TiGd4O4Se4 (C2/m)
functional: r2SCAN meta-GGA
remark: the magnetic order is undecided
maximum atomic magnetic moment μ_max: 6.85 μ_B
magnetization: 0.00 T
energy gain of the FM state over the most stable alternative spin configuration: -4 meV per magnetic atom

CuGeO3 (R-3)
functional: r2SCAN+U
maximum atomic magnetic moment μ_max: 0.70 μ_B
magnetization: 0.00 T
energy gain of the FM state over the most stable alternative spin configuration: -32 meV per magnetic atom

V3Ti2Li3O10 (P1)
functional: r2SCAN+U
maximum atomic magnetic moment μ_max: 1.50 μ_B
magnetization: 0.00 T
energy gain of the FM state over the most stable alternative spin configuration: -25 meV per magnetic atom

NbBa3O6 (P1)
functional: r2SCAN+rVV10
remark: the magnetic order is undecided
maximum atomic magnetic moment μ_max: 0.52 μ_B
magnetization: 0.07 T
energy gain of the FM state over the most stable alternative spin configuration: 1 meV per magnetic atom

Gd3In5O12 (Ia-3d)
functional: r2SCAN meta-GGA
remark: the magnetic order is undecided
maximum atomic magnetic moment μ_max: 6.91 μ_B
magnetization: 0.87 T
energy gain of the FM state over the most stable alternative spin configuration: 0.0 meV per magnetic atom

FeMgO4 (P2/c)
functional: r2SCAN meta-GGA
maximum atomic magnetic moment μ_max: 2.05 μ_B
magnetization: 0.00 T
energy gain of the FM state over the most stable alternative spin configuration: -64 meV per magnetic atom

AlV2B6 (P6/mmm)
functional: r2SCAN meta-GGA
maximum atomic magnetic moment μ_max: 0.89 μ_B
magnetization: 0.00 T
Fermi-level spin polarization magnitude: 0.00 %
energy gain of the FM state over the most stable alternative spin configuration: -48 meV per magnetic atom

TcSb2 (Pnnm)
functional: r2SCAN meta-GGA
maximum atomic magnetic moment μ_max: 0.79 μ_B
magnetization: 0.17 T
Fermi-level spin polarization magnitude: 65 %
energy gain of the FM state over the most stable alternative spin configuration: 43 meV per magnetic atom

Sn2GaLa5 (I4/mcm)
functional: r2SCAN meta-GGA
maximum atomic magnetic moment μ_max: 0.35 μ_B
magnetization: 0.12 T
Fermi-level spin polarization magnitude: 44 %
energy gain of the FM state over the most stable alternative spin configuration: 7 meV per magnetic atom

CrAlMgS4 (Pnma)
functional: r2SCAN+rVV10
remark: the magnetic order is undecided
maximum atomic magnetic moment μ_max: 2.78 μ_B
magnetization: 0.26 T
energy gain of the FM state over the most stable alternative spin configuration: -1 meV per magnetic atom

NiSeO4 (Cmcm)
functional: r2SCAN+U
maximum atomic magnetic moment μ_max: 1.72 μ_B
magnetization: 0.00 T
energy gain of the FM state over the most stable alternative spin configuration: -12 meV per magnetic atom

WNiMg2O6 (R3)
functional: r2SCAN+U+rVV10
maximum atomic magnetic moment μ_max: 1.69 μ_B
magnetization: 0.00 T
energy gain of the FM state over the most stable alternative spin configuration: -4 meV per magnetic atom

GaLa2Te (Cmcm)
functional: r2SCAN+rVV10
maximum atomic magnetic moment μ_max: 0.12 μ_B
magnetization: 0.00 T
Fermi-level spin polarization magnitude: 0.00 %
energy gain of the FM state over the most stable alternative spin configuration: -6 meV per magnetic atom

Al4Mn3 (Immm)
functional: revTPSS
maximum atomic magnetic moment μ_max: 2.40 μ_B
magnetization: 0.00 T
Fermi-level spin polarization magnitude: 0.00 %
energy gain of the FM state over the most stable alternative spin configuration: -21 meV per magnetic atom

IrCaSr3O6 (R-3c)
functional: r2SCAN meta-GGA
remark: the magnetic order is undecided
maximum atomic magnetic moment μ_max: 0.47 μ_B
magnetization: 0.07 T
energy gain of the FM state over the most stable alternative spin configuration: 3 meV per magnetic atom

D023 Pd3Mn
functional: r2SCAN meta-GGA
maximum atomic magnetic moment μ_max: 4.20 μ_B
magnetization: 0.00 T
Fermi-level spin polarization magnitude: 0.00 %
energy gain of the FM state over the most stable alternative spin configuration: -35 meV per magnetic atom
observed: ordered moment = 4.1 μB (tetragonal, for Mn, 77 K)